Si3GeN4O2 (space group P1) was studied in MACE-MPA-0 (machine-learned potential), where its formation energy referenced to the Cmc21 phases of Si2N2O and Ge2N2O equals 2.099 meV atom⁻¹. SiGeN2O (space group P21) was studied in PBE+D3 (remark: doubtful: it includes the strain energy of another functional's geometry), where its formation energy referenced to the Cmc21 phases of Si2N2O and Ge2N2O equals 4.723 meV atom⁻¹.